Computed values

hydroxylated α-cristobalite SiO2(101) (single silanols, 4.9 OH/nm²), C atom (in C8H19HfN2O2; bonded to 3 H and C; C-C 1.49 Å) of the adsorbed product of the step O-Hf(NEtMe)3* + AcOH → O-Hf(NEtMe)2(OAc)* + HNEtMe (earlier: Hf(NEtMe)4 binds at O-H and loses NEtMe as HNEtMe), coverage 0.61 per nm²
functional: PBEsol ΔSCF on r2SCAN+rVV10 geometries
remark: not checked against measurements; the product may have lower forms
C 1s core-level shift (CLS) from the line of C with bonds to 3 H and to C in gas-phase AcOH: -0.53 eV